compound & space group & system & theory & remark & thermoelectric power at 900 K and a carrier density of 1e+18 cm⁻³ [μV K⁻¹] & thermoelectric power at 900 K and a carrier density of 1e+19 cm⁻³ [μV K⁻¹] & thermoelectric power at 900 K and a carrier density of 1e+20 cm⁻³ [μV K⁻¹] & thermoelectric power at 900 K and a carrier density of 1e+21 cm⁻³ [μV K⁻¹] \\
\hline
platinum sulfide (PtS2) & R-3m, No. 166 & electron carriers & r2SCAN with spin–orbit coupling & The undoped crystal's own electrons and holes change the coefficient by 10 μV/K or more up to 10¹⁸ per cm³ at 900 K, and the second set's often at heavier doping and lower temperature too. Those values hang on the gap, and on giving electrons and holes the same relaxation time. r2SCAN usually makes a gap too narrow. HSE06 gives these bands a gap of 1.77 eV & -670 & -558 & -363 & -179 \\